amorphous InGaZnO$_4$ generated with a cooling rate of 270 K/ps, O atom (neighbours Zn at 1.99 Å (which has 4 O), Zn at 2.03 Å (4 O), Ga at 2.09 Å (5 O), In at 2.19 Å (6 O); 3.19 Å from the defect) at an O vacancy holding two H (charge 0; as two H on metals; the missing O was bonded to 1 In, 1 Ga and 2 Zn; nearest metals Ga at 1.9 Å, Zn at 2.1 Å, Zn at 3.1 Å, In at 3.3 Å and In at 3.4 Å) by r2SCAN (remark: such values missed their lab check; a learned potential made the glass; includes a lasting rearrangement of the glass) => nuclear quadrupole coupling constant C_Q of ¹⁷O -2.39 MHz, quadrupolar asymmetry 0.68
a-InGaZnO (In:Ga:Zn = 4:2:3), O atom (bonded to 1 In and 2 Ga at 1.86 to 2.18 Å), quenched sample no. 3, free of defects by LAK on r2SCAN geometries (remark: such values missed their lab check; a learned potential made the glass) => nuclear quadrupole coupling constant C_Q of ¹⁷O 4.53 MHz